Computed values

With r²SCAN+rVV10, we obtain for a film of Cu3Au(111) on C(0001) (graphite structure) a separation between the metal and substrate slabs of 3.53 angstrom.
With r²SCAN+rVV10 with HSE06 band edges, we obtain for F-43m GaN(111)A on P63/mmc WSe2(0001) a valence band offset ΔEv (positive if lower in WSe2) of -0.34 eV and a conduction band offset ΔEc (positive if lower in WSe2) of 1.24 eV.
Calculations on amorphous Hf0.5Si0.5O1.22N0.52 deposited on Si with DFT-r2SCAN (remark: a learned potential made the glass; this method failed its lab check) yield a density of the dielectric of 6.018 g/cm^3 and an ε∞ of the gate dielectric of 3.731.
Calculations on InP/AlAs (substrate: In0.8125Al0.1875P(001)) with HSE06+SOC yield a conduction band offset ΔEc (positive if lower in InP) of 0.312 eV, a valence band offset ΔEv (positive if lower in AlAs) of 0.049 eV, a theoretical bandgap of InP of 1.405 eV and a theoretical bandgap of AlAs of 1.766 eV.